Compound  Symmetry  Theory  Result
NiSn4  P4/mmm, #123  DFT (r2SCAN)  imaginary part of the interband dielectric function at 0.5 eV 70; imaginary part of the interband dielectric function at 0.75 eV 57; imaginary part of the interband dielectric function at 1 eV 35; imaginary part of the interband dielectric function at 1.25 eV 42; imaginary part of the interband dielectric function at 1.5 eV 37; imaginary part of the interband dielectric function at 2 eV 22
LiFe6Ge5  R-3m, #166  DFT (r2SCAN)  imaginary part of the interband dielectric function at 0.5 eV 65; imaginary part of the interband dielectric function at 0.75 eV 48; imaginary part of the interband dielectric function at 1 eV 36; imaginary part of the interband dielectric function at 1.25 eV 29; imaginary part of the interband dielectric function at 1.5 eV 28; imaginary part of the interband dielectric function at 2 eV 22
SrZn2Bi2  P-3m1  r2SCAN+rVV10  imaginary part of the interband dielectric function at 3 eV 23; imaginary part of the interband dielectric function at 5 eV 8.3
La3Rh4Si4  I-43m, #217  DFT (r2SCAN)  imaginary part of the interband dielectric function at 0.5 eV 34; imaginary part of the interband dielectric function at 0.75 eV 22; imaginary part of the interband dielectric function at 1 eV 28; imaginary part of the interband dielectric function at 1.25 eV 22; imaginary part of the interband dielectric function at 1.5 eV 21; imaginary part of the interband dielectric function at 2 eV 17
Ba2Ag3Ga4Sn  P-4m2  DFT (r2SCAN)  imaginary part of the interband dielectric function at 0.5 eV 72; imaginary part of the interband dielectric function at 0.75 eV 62; imaginary part of the interband dielectric function at 1 eV 30; imaginary part of the interband dielectric function at 1.25 eV 18; imaginary part of the interband dielectric function at 1.5 eV 18; imaginary part of the interband dielectric function at 2 eV 17
LaPt2SbAs  P4/nmm, #129  DFT (r2SCAN)  imaginary part of the interband dielectric function at 0.5 eV 48; imaginary part of the interband dielectric function at 0.75 eV 38; imaginary part of the interband dielectric function at 1 eV 32; imaginary part of the interband dielectric function at 1.25 eV 22; imaginary part of the interband dielectric function at 1.5 eV 15; imaginary part of the interband dielectric function at 2 eV 15
Co3Al4  R-3m, #166  DFT (r2SCAN)  imaginary part of the interband dielectric function at 0.5 eV 8.3; imaginary part of the interband dielectric function at 0.75 eV 5.8; imaginary part of the interband dielectric function at 1 eV 9.2; imaginary part of the interband dielectric function at 1.25 eV 9.4; imaginary part of the interband dielectric function at 1.5 eV 13; imaginary part of the interband dielectric function at 2 eV 15
CdSnAsP  R3m, #160  r2SCAN+rVV10  imaginary part of the interband dielectric function at 0.5 eV 3.8; imaginary part of the interband dielectric function at 0.75 eV 2.5; imaginary part of the interband dielectric function at 1 eV 3.4; imaginary part of the interband dielectric function at 1.25 eV 5.2; imaginary part of the interband dielectric function at 1.5 eV 6.0; imaginary part of the interband dielectric function at 2 eV 7.6
NiPd2As2  Ibam  DFT (r2SCAN)  imaginary part of the interband dielectric function at 3 eV 14; imaginary part of the interband dielectric function at 5 eV 6.7
LaCuP2  Fmm2, #42  DFT (r2SCAN)  imaginary part of the interband dielectric function at 0.5 eV 9.0; imaginary part of the interband dielectric function at 0.75 eV 7.6; imaginary part of the interband dielectric function at 1 eV 6.9; imaginary part of the interband dielectric function at 1.25 eV 11; imaginary part of the interband dielectric function at 1.5 eV 11; imaginary part of the interband dielectric function at 2 eV 11
SnTeSe4  P2/m, #10  r2SCAN+rVV10  imaginary part of the interband dielectric function at 3 eV 21; imaginary part of the interband dielectric function at 5 eV 6.8
Cu3Al  P4/mmm, #123  DFT (r2SCAN)  imaginary part of the interband dielectric function at 3 eV 12; imaginary part of the interband dielectric function at 5 eV 6.8